First-principles data

## 4H-SiC(000-1), with one H on each top C atom, surface C atom (bonded to H and 3 Si; level with the surface's top heavy atom; one of 12 alike)
HSE06 ΔSCF on r²SCAN+rVV10 geometries results
EB(C 1s) (E_vac = 0, calibrated to one experimental line): 286.56 eV
C 1s binding energy shift relative to the substrate peak: 0.59 eV

## neutral Li atom interacting with a neutral K atom in vacuum, vs. Ecm, classical scattering on the repulsive part of V(r), lowest state found
scalar-relativistic CCSD(T) results
remark: not checked against measurements
momentum-transfer cross section at 100 eV: 1.74 Å²
momentum-transfer cross section at 300 eV: 0.761 Å²
momentum-transfer cross section at 1000 eV: 0.283 Å²
momentum-transfer cross section at 3000 eV: 0.0920 Å²

## isolated slab of 4 cation layers cleaved from bulk rutile SnO2 (P42/mnm) along the (110) plane, uncapped, biaxial strain: +2%
r²SCAN+rVV10 results
remark: not checked against measurements
distance between cation planes 1 and 2, counting inward from the surface (average of top and bottom faces): 3.383 Å
distance between cation planes 2 and 3, counting inward from the surface (average of top and bottom faces): 3.324 Å

## amorphous oxide with a metal composition of In:Ga:Zn = 2:1:3, O atom (bonded to 1 In, 1 Ga and 1 Zn; 3.70 Å from the defect) at interstitial H (charge +1; as a hydroxyl; nearest metals Ga at 2.4 Å, In at 2.6 Å, In at 2.7 Å, In at 2.8 Å and In at 3.1 Å)
LAK on r²SCAN geometries results
remark: such values missed their lab check; a learned potential made the glass
C_Q (e²qQ/h) of ¹⁷O: 4.55 MHz

## amorphous SiO2 with 4.1 OH per nm², reaction O-H* + O-HfI3* → (O)2HfI2* + HI (later ligand exchange; following O-H* + HfI4 → O-HfI3* + HI; the grafted Hf is bonded to one O and one OH of the surface), 1.45 nm² cell
RPBE//r²SCAN+rVV10 results
remark: not checked against measurements; one patch of a glass that a learned potential made
energy of reaction to the separated products: 0.32 eV
reaction energy to separated products at the most favourable site found: 0.07 eV
energy of reaction to the adsorbed products (desorption not included): 0.48 eV
desorption energy of the gas-phase product: -0.15 eV

## neutral Zn atom interacting with a neutral Ga atom in vacuum, lowest-lying electronic state obtained
scalar-relativistic r²SCAN results
gap from the lowest to the next electron configuration found with the atoms 0.25 Å apart: 0.74 eV
gap from the lowest to the next electron configuration found with the atoms 0.35 Å apart: 0.94 eV
gap from the lowest to the next electron configuration found with the atoms 0.4 Å apart: 0.24 eV
gap from the lowest to the next electron configuration found with the atoms 0.45 Å apart: 0.24 eV
gap from the lowest to the next electron configuration found with the atoms 0.8 Å apart: 0.58 eV
gap from the lowest to the next electron configuration found with the atoms 0.9 Å apart: 0.13 eV

## the gas-phase reaction InH2(OMe) → InH + MeOH
ωB97M(2)//PBE0-D3(BJ) results
remark: not checked against measurements
ΔH(298 K) of reaction: 41.7 kJ mol⁻¹

## monoclinic HfO2, arsenic at the hafnium position (As_Hf), overall spin moment 1 μB when the defect charge is 0, 0 μB when it is -1
r²SCAN results
remark: one charge is never the lowest (negative U); such energies were too low in their lab check
vertical emission energy for recombination of a conduction band electron with the defect in charge state 0: 2.29 eV
vertical excitation energy from the defect level to the CBM, initial charge state -1: 4.21 eV

## CH3NCH2(ads) on IrAl(110) with Al/Ir termination
rev-vdW-DF2 results
remark: this method missed its lab check on binding energies
Gibbs adsorption energy within the harmonic approximation at 200 °C and 10 Pa: -0.25 eV
Gibbs adsorption energy within the harmonic approximation at 300 °C and 10 Pa: 0.03 eV
Gibbs adsorption energy within the harmonic approximation at 400 °C and 10 Pa: 0.31 eV

## hexafluorobutadiene adsorbed on bare Si0.5Ge0.5(100), with buckled dimers (p(2×2)), intact molecule, surface coverage 0.82 nm^-2
ωB97M-V//r²SCAN+rVV10 results
remark: the same calculation in r2SCAN+rVV10 missed its lab check; one random arrangement of the alloy
adsorption energy (negative if bound): -2.86 eV

## diamond-cubic Ge (Fd-3m), Ta migration by the interstitial mechanism, path: the lowest for long-range travel, charge +2
r²SCAN results
remark: this method missed its lab check
lowest principal value of the elastic dipole difference, saddle point minus orientation-averaged ground state (positive = expansive): 5.7 eV
intermediate principal component of the activation elastic dipole, saddle point minus orientation-averaged ground state (positive if it expands the crystal): 5.7 eV
largest principal value of the saddle-point elastic dipole tensor relative to the orientationally averaged ground-state dipole tensor (positive for lattice expansion): 8.4 eV

## tetragonal P4mm BaTiO3(001) slab between two TiN(001) contacts held at the same potential, 17 cation planes thick, ending in BaO, rock-salt TiN strained to fit the film, abrupt single-domain model
PBEsol on r²SCAN+rVV10 geometries results
remark: the same calculation in HSE06 missed its lab check; the electrode is strained by up to 6.1%; carriers spilled into the film in r2SCAN+rVV10, so barriers and fields reflect a pinned band edge, not the interface
EC − EF at the interface that the polarisation points away from: -0.49 eV
Φn (P pointing toward the interface): -0.02 eV
hole barrier Φh at the interface with negative bound polarization charge: 2.32 eV
hole injection barrier at the electrode to which the polarization points: 1.85 eV

## amorphous oxide with a metal composition of In:Ga:Zn = 2:2:1, O atom (bonded to 1 In, 2 Ga and 1 Zn at 1.90 to 2.22 Å), defect-free quenched configuration #3
r²SCAN with semicore states results
remark: such values missed their lab check; a learned potential made the glass
C_Q (e²qQ/h) of ¹⁷O: -2.80 MHz

## rock salt GaN with Sb on 8.33% of the cation sites, stress-free, one quasi-random Ga44Sb4N48 cell
r²SCAN+rVV10 results
effective CN of Ga: 5.8
mean bond length at Ga sites: 2.121 Å
effective CN of Sb: 5.7
mean bond length at Sb sites: 2.266 Å
effective CN of N: 5.7
mean bond length at N sites: 2.130 Å

## a-SiO_x with x = 1.5 (simulation cell: Si44O66), reaction Si-O + H2O → Si-OH + H-O of one molecule with one Si-O bond, one site picked for a low-lying product, d(Si–O) = 1.63 Å, ∠Si–O–Si = 153°, attacked Si bound to 4 O, leaving O to 2 Si
PBE0-D3(BJ) on r²SCAN+rVV10 geometries results
remark: the glass is a bond-switching model
calculated Eg(Γ) before the molecule arrives: 4.65 eV
calculated cell bandgap at the Γ point with the molecule adjacent, prior to reaction: 4.62 eV
calculated Γ-point band gap of the cell at the transition state: 4.61 eV
calculated Γ-point electronic gap of the cell in the reaction's final state: 4.63 eV

## aqueous cleavage of the Hf-N bond of Hf(NH2)3-NHHf(NH2)3 (a cluster model of a nitrogen-rich nitride of Hf) by HF, 3 added explicit waters, c(etchant) = 1 mol/L, via initial addition of the new group to the metal
ωB97M-V/SMD//B3LYP-D4 results
remark: this method missed its lab check; the metal has fewer neighbors than in many solids, so may react far more easily than its film; the metal may hold too few waters; ωB97M-V's barriers on metals are below measured ones; forms with a further bridge, which can be much lower, were left out
gas-phase electronic contribution to the activation free energy at 25 °C: 96.8 kJ mol⁻¹
continuum solvation correction ΔΔG_solv to the free-energy barrier at 25 °C: -46.3 kJ mol⁻¹
zero-point correction to the Gibbs free energy barrier at 25 °C: -2.4 kJ mol⁻¹
thermal enthalpy contribution to the Gibbs free energy of activation at 25 °C: -0.8 kJ mol⁻¹
−TΔS contribution to ΔG‡ at 25 °C: 1.0 kJ mol⁻¹

## gas-phase dissociation Sn(NMe2)⁻ → Sn + NMe2⁻
ωB97M-V//ωB97X-D3(BJ) results
remark: not checked against measurements; an atom's spin-orbit lowering may be too small
dissociation energy (T = 0 K): 2.63 eV

## bare Ru(0001), bis(tert-butylimido)bis(dimethylamido)molybdenum adsorbed, 1.57 nm² cell
transition-state theory on optB88-vdW//r²SCAN+rVV10 results
remark: not checked against measurements
Ea(molecular desorption, 250 °C) in the Arrhenius rate law: 3.36 eV
log10 of the molecular desorption rate constant in s⁻¹ at 150 °C: -16.2
log10 of the molecular desorption rate constant in s⁻¹ at 250 °C: -8.5
log10 of the molecular desorption rate constant in s⁻¹ at 350 °C: -3.3
log10 of the molecular desorption rate constant in s⁻¹ at 450 °C: 0.4

## trigonal Pd2Al3 (P-3m1), oxygen interstitial (O_i)
r²SCAN + defect scattering theory results
remark: not checked against measurements
Tr(Δρ0)/(3c) (c → 0): 21.2 μΩ cm per at.%
dρ_0,a/dc (c → 0): 18.5 μΩ cm per at.%
specific residual resistivity along the c axis (dilute limit): 26.6 μΩ cm per at.%

## cubic Al2Lu (Fd-3m), vacancy on the aluminum sublattice (V_Al)
PBEsol + dilute-defect thermodynamics results
remark: the same calculation in r2SCAN missed its lab check on diffusion in compounds
effective formation energy at 300 °C in the stoichiometric crystal: 1.61 eV
Arrhenius formation energy at 300 °C in Al-rich material (0.2 at.% excess Al): 2.11 eV
Arrhenius formation energy at 300 °C in Lu-rich material (0.2 at.% excess Lu): 1.11 eV

## aqueous-phase Si–O bond scission via O-attack of NH2OH on the SiO2 model cluster Si(OSiH3)F2-OSiH3, associative pathway, 3 additional explicit waters, etchant concentration 1 mol/L
r²SCAN-D4/SMD//B3LYP-D4 results
remark: this method missed its lab check
Int3 adduct free energy vs. free reactants (25 °C): 37.5 kJ mol⁻¹
free energy ΔG of the fourth reaction intermediate referenced to infinitely separated reactants (adduct, 25 °C): 36.0 kJ mol⁻¹
relative Gibbs energy of TS4 (Si-O bond breaking, 25 °C, separated reactants set to zero): 39.8 kJ mol⁻¹
product-complex free energy at 25 °C, referenced to the free reactants: 11.2 kJ mol⁻¹

## SiCl2SiCl3–ScSi(010) adsorption system (scandium/silicon surface termination, Miller indices in the c < a < b setting)
rev-vdW-DF2 results
remark: a bond is so stretched that an adsorbate may be little more than its pieces
nearest surface Sc distance from adsorbate Cl: 2.51 Å
nearest surface Sc distance from adsorbate Si: 2.71 Å
shortest Si-Si bond length at the adsorbate/surface interface: 2.73 Å
max. Cl-Si bond length (adsorbate): 2.31 Å
Si-Si bond length of the adsorbed species: 2.40 Å

## amorphous In-Ga oxide (In:Ga = 1:5), O atom (bonded to 3 Ga; 2.63 Å from the defect) at interstitial H (charge +1; as a hydroxyl; nearest metals Ga at 2.4 Å, Ga at 2.6 Å, In at 2.7 Å, Ga at 2.9 Å and Ga at 3.6 Å)
LAK on r²SCAN geometries results
remark: such values missed their lab check; a learned potential made the glass
C_Q (e²qQ/h) of ¹⁷O: 4.00 MHz

## Al(CH3)2 adsorbed on Mo(110)
rev-vdW-DF2 results
remark: some starts fell apart, so it may be short-lived
nearest surface Mo distance from adsorbate Al: 2.66 Å
nearest surface Mo distance from adsorbate C: 2.52 Å
max. Al-C bond length (adsorbate): 2.06 Å
max. C-H bond length (adsorbate): 1.11 Å

## gas-phase dissociative ionization e⁻ + NiCl2(SMe2) → NiCl2 + Me2S⁺ + 2 e⁻
B2GP-PLYP-D3(BJ)//ωB97X-D3(BJ) results
remark: not checked against measurements
minimum energy thermochemically required for the reaction at 0 K: 9.69 eV

## wurtzite ZnO (11-20) slab model (space group P63mc, 3 cation layers, no substrate), no adsorbates
r²SCAN+rVV10 results
remark: not checked against measurements
effective coordination number (ECN) in cation layer 1 from the surface, top and bottom averaged: 2.9
effective coordination number (ECN) in cation layer 2 from the surface, top and bottom averaged: 4.0

## Si-O cleavage by aqueous HO2⁻ (O-O bond preserved) in a SiF3-OSiH3 cluster representing SiO2, microsolvated by 3 extra waters, 1 mol/L etchant, associative route, not the most favorable path found
PBE0-D3(BJ)/SMD//B3LYP-D4 results
remark: this method missed its lab check; rough, as a constrained structure stands in for a saddle
ΔG‡ at 25 °C (maximum rise in G from the reactants or any prior minimum): 62.2 kJ mol⁻¹

## cubic Ir (Fm-3m), substitutional scandium impurity (Sc_Ir)
PBEsol + defect scattering theory results
remark: spin-orbit coupling would change it
residual resistivity per atomic percent in the dilute limit: 3.25 μΩ cm per at.%

## the gas-phase reaction InMe2(OtBu) → InMe(OtBu) + Me
ωB97M(2)//PBE0-D3(BJ) results
remark: not checked against measurements
reaction enthalpy for bond cleavage at 298 K: 262.7 kJ mol⁻¹

## conversion of TaNI4* + H* to TaNI3* + HI* on the N termination of ε-TaN(10-11)
r²SCAN+rVV10//rev-vdW-DF2 results
remark: this method puts whole depositions too far uphill
ΔE_rxn (species adsorbed separately): 1.35 eV

## gas-phase reaction Ru(CO)4(thf) → Ru(CO)4 + THF, thf: tetrahydrofuran
a collision-limit estimate on PBE0-D3(BJ) results
remark: not checked against measurements; at the collision or kT/h limit
log10 of the upper limit to the high-pressure-limit rate constant (s⁻¹) at 300 °C: 13.1

## amorphous In-Ga-Zn oxide (In:Ga:Zn = 1:2:1), O atom (bonded to 3 Ga; 2.32 Å from the defect) at interstitial H (charge -1; as a hydroxyl; nearest metals In at 2.6 Å, Ga at 2.6 Å, In at 2.6 Å, Ga at 2.9 Å and Ga at 3.3 Å)
r²SCAN results
remark: such values missed their lab check; a learned potential made the glass; metals trap two of the electrons, and in HSE06 such forms are almost never as stable as charge +1; includes a lasting rearrangement of the glass
C_Q (e²qQ/h) of ¹⁷O: 5.97 MHz
η (EFG): 0.11